Calculated properties

C4F6 (R-3m), at 4.5 GPa / r2SCAN+D3(BJ) (remark: doubtful) / mean electron mass 3.42 m_e
C6H5FN2 (No. 2) / LDA (remark: doubtful) / mean electron mass 5.10 m_e
alpha-UH2O4, +1% biaxial strain in the (100) plane / HSE06 (remark: doubtful) / mean electron mass 3.91 m_e
BeAg2SiTe3S (No. 1) / HSE06 (remark: doubtful) / mean electron mass 0.20 m_e
Na6AsPS8 (No. 6), -2% uniaxial strain along [001] / SG4 (remark: doubtful) / mean electron mass 2.39 m_e
Sn2H2Cl4 (No. 14), at 1.5 GPa / r2SCAN+rVV10 / mean electron mass 1.30 m_e
BiSbTe2O7 (No. 12) / PBEsol (remark: doubtful) / mean electron mass 0.73 m_e
SnPbMg2Se2Te2 (P3m1), -2% biaxial strain in the (0001) plane / LDA / mean electron mass 0.33 m_e
R-Nb2O5, +1.5% biaxial strain in the (100) plane, other dimensions held / LDA / mean electron mass 0.72 m_e; vs experiment: unstrained Nb2O5 (phase not stated): electron mass 3 m_e (density-of-states)
TlVF8 (Amm2), +2% uniaxial strain along [001] / BEEF-vdW / mean electron mass 0.56 m_e
SrGeH6 (No. 225) / r2SCAN / mean electron mass 0.38 m_e
PbSnS2 (Amm2) / MS0 / mean electron mass 0.22 m_e
Sc2GaF9 (No. 164), -1.2% uniaxial strain along [0001] / LDA (remark: doubtful) / mean electron mass 4.10 m_e
InAl3Se4 (P63mc) / TASK / mean electron mass 0.57 m_e
Hf4ZrSe10, sheet, +3% biaxial strain in its plane / r2SCAN (remark: doubtful) / mean electron mass 0.46 m_e
Y3Al3In2N8 (P2/m) / PBEsol / mean electron mass 0.68 m_e
ScGaN2 (Cm), on the lattice of ScAlN2 / r2SCAN (remark: doubtful) / mean electron mass 0.31 m_e
Bi2Sb4O8BrCl (I4/mmm), on the lattice of In2Sb4O8BrCl / PBEsol / mean electron mass 0.29 m_e
ZnWO4 (P2/c), at 5 GPa / PBEsol / mean electron mass 1.39 m_e
Sn2As2Se5 (No. 164) / r2SCAN+D3(BJ) (remark: doubtful: the gap is so narrow that the bands may be inverted) / mean electron mass 0.23 m_e
CaGa2Se2Te2 (No. 66) / HISS / mean electron mass 0.33 m_e
Sr2MgS3 (No. 164) / TASK / mean electron mass 0.44 m_e
Ca3N2 (P63/mmc) / PBEsol / mean electron mass 0.28 m_e
GaS (No. 166) / r2SCAN+rVV10 (remark: doubtful) / mean electron mass 0.54 m_e